We ran DFT-PBEsol on In2BrI (space group C2/m) and found that its electron effective mass m* is 0.18 m_e.

We ran DFT-PBEsol on MgCdZn₃S₅ (space group R3m) and found that its electron effective mass m* is 0.17 m_e.

We ran DFT (LDA) on In₂Ga₄AsP₅ (space group Cm) and found that its electron effective mass m* is 0.09 m_e.

When Na2LiCu3Cl6 (space group P31m) is calculated with DFT (r2SCAN), the electron effective mass m* is 0.36 m_e.

We ran DFT (r2SCAN) on Cd10SeSTe8 (space group Pm) and found that its electron effective mass m* is 0.10 m_e.

When Mg₄ZnHg₃Se₂Te₆ (space group Cm) is calculated with PBEsol+D3(BJ), the electron effective mass m* is 0.08 m_e.

When BaSrZrTiO₆ (space group Pmm2) is calculated with LDA+U, the electron effective mass m* is 0.62 m_e.

We ran WC on InGa₂Al₂P₅ (space group Cm) and found that its electron effective mass m* is 0.35 m_e.

We ran DFT (LDA) on α-MoO3 (space group Pnma) and found that its electron effective mass m* is 0.70 m_e.

We ran optB88-vdW on SrZnOS (space group Cmcm) and found that its electron effective mass m* is 0.25 m_e.

When a two-dimensional crystal of Hf₂TiSnS₈ (space group Cm) (1L nanosheet) is calculated with DFT (LDA), the electron effective mass m* is 0.33 m_e.

We ran LDA+SOC on Cs₂PdCl₆ (space group Fm-3m) and found that its electron effective mass m* is 0.82 m_e.

When Sn3PbF8 (space group Pm-3m) is calculated with WC, the electron effective mass m* is 0.67 m_e.

We ran GLLB-SC on CdZn₂SSe₂ (space group Cm) and found that its electron effective mass m* is 0.13 m_e.

When In2GaAl2Sb5 (space group Cm) is calculated with DFT (r2SCAN), the electron effective mass m* is 0.04 m_e.

We ran DFT-PBEsol on SrSnO₂ (space group P2₁/c) and found that its electron effective mass m* is 0.66 m_e.